Simulation summary

Formula	Case	Functional	Remark	Log10 of the prefactor of the reaction from the adsorbed state in s⁻¹ (250 °C)	Log10 of the rate constant of the reaction from the adsorbed state in s⁻¹ (250 °C)
amorphous SiO2 with 4.1 OH per nm²	reaction O-[C3H9Si]* + Hf(MeCp)2Me(OMe) → O-Hf(MeCp)2(OMe)* + [C3H9Si]Me (Hf(MeCp)2Me(OMe) = methoxo(methyl)bis(methylcyclopentadienyl)hafnium) at a full inhibitor layer of (dimethylamino)trimethylsilane (bound by SiMe3(NMe2) + H* → SiC3H9* + C2H7N; 2.8 per nm²), 1.45 nm² cell, gas at 10 Pa	transition-state theory on r2SCAN+rVV10	not checked against measurements; from a constrained structure, not a true saddle; one patch of a glass that a learned potential made; the slab has a lower form; with estimated vibrations	11.2	-24.7